DFT results

| Compound | Space group | Case | Method | Remark | Substitutional energy [eV] |
|---|---|---|---|---|---|
| MoSCl3 | P-1 | Se dopant on a Cl site (Se_{Cl}) (site 2 of 3), substitution level 1/24 | rVV10 | - | 1.18 |
| Ca2B2SiO7 | P-421m | Cl substituting for O (next to 2 B), 1 in 28 | r2SCAN+rVV10 | - | 8.98 |
| Sc3SiC | Pm-3m | Sn dopant on a Si site (Sn_{Si}), substitution level 1/8 | DFT (r2SCAN) | - | -0.58 |
| Hf3Co2Cu3 | P31m | Ir substituting for Co, 1 in 6 | r2SCAN+rVV10 | - | -0.93 |
| V13W3 | Amm2 | Mo dopant on a W site (Mo_{W}) (next to 12 V and 2 W), substitution level 1/6 | r2SCAN+SOC | - | -0.14 |
| ZnSnBi2 | I-42d | Pb dopant on a Sn site (Pb_{Sn}), substitution level 1/8 | PET-OMat-S (machine-learned potential) | - | 0.22 |
| BaAuAl6 | P4/mmm | Ga dopant on an Al site (Ga_{Al}) (5-fold site), substitution level 1/24 | SevenNet-l3i5 (machine-learned potential) | - | -0.47 |
| HfCu4Al | F-43m | Ni substituting for Cu, 1 in 16 | DFT (LDA) | doubtful: it includes the strain energy of another functional's geometry | -0.76 |
| Pt3Si | C2/m | Sb dopant on a Si site (Sb_{Si}), substitution level 1/8 | r2SCAN+SOC | doubtful: it includes the strain energy of another functional's geometry | 1.97 |
| ordered In0.25Al0.75N | Cmmm | Cd dopant on an In site (Cd_{In}), substitution level 1/4 | r2SCAN-L | doubtful: it includes the strain energy of another functional's geometry | 1.86 |
| CdIn4P4S | R3m | Al dopant on an In site (Al_{In}) (site 4 of 4), substitution level 1/16 | hybrid DFT (HSE06) | - | -0.67 |
| Ti2W3N5 | P-6m2 | O dopant on a N site (O_{N}) (site 2 of 3), substitution level 1/20 | DFT (r2SCAN) | - | -0.47 |
| Ti2Sn | P63/mmc | W dopant on a Sn site (W_{Sn}), substitution level 1/12 | MACE-MPA-0 (machine-learned potential) | - | 1.07 |
| Na2Ti6O13 | C2/m | Pb dopant on a Na site (Pb_{Na}), substitution level 1/4 | SOGGA11 | doubtful: it includes the strain energy of another functional's geometry | 2.89 |
| Sr2Zn2P3 | P-1 | Pb dopant on a P site (Pb_{P}) (4-fold site), substitution level 1/12 | DFT (PBEsol) | - | 2.35 |
| In5GaAs2Sb4 | Pm | P dopant on a Sb site (P_{Sb}) (site 4 of 4), substitution level 1/8 | DFT (r2SCAN) | - | -0.07 |